r2SCAN predicts that an O atom (bonded to 1 In, 1 Ga and 1 Zn; 3.21 Å from the defect) at an O vacancy (charge 0; the missing O was bonded to 3 In; nearest metals In at 1.7 Å, In at 1.8 Å, In at 2.1 Å, Zn at 3.1 Å and In at 3.2 Å) in InGaZnO4 in the amorphous phase (remark: not checked against measurements; a learned potential made the glass; with the core hole its sign may differ) has an O 1s binding energy shift in the initial-state approximation, relative to the O mean in the pristine film of -0.20 eV and an O 1s BE shift (initial state only, same atom, defective minus pristine) of -0.20 eV.